Calculated properties

When cubic Zr3Ir in Pm-3n (on the lattice of Nb3Ir) is calculated with LAK, the D(E) averaged from about 0.2 eV below to about 0.2 eV above E_F is 1.060 states/eV per atom.
When Cu8Ga in I4/mmm (+2% uniaxial strain along [001], other dimensions held) is calculated with DFT (PBEsol), the D(E) averaged from about 0.2 eV below to about 0.2 eV above E_F is 0.325 states/eV per atom, the E_strained − E_unstrained is 2.348 meV per atom and the σ_uniaxial (tensile > 0) is 3.582 GPa.
When tetragonal Ca3Ag2Ga in P4/mmm (-1% biaxial strain in the (100) plane) is calculated with hybrid DFT (HSE06), the D(E) averaged from about 0.2 eV below to about 0.2 eV above E_F is 0.575 states/eV per atom, the E_strained − E_unstrained is 1.289 meV per atom and the average in-plane stress (tensile positive) is -0.692 GPa.
We ran DFT-LDA on SrLa2Cu3Ag3 in P-62m and found that its D(E) averaged from about 0.2 eV below to about 0.2 eV above E_F is 0.668 states/eV per atom.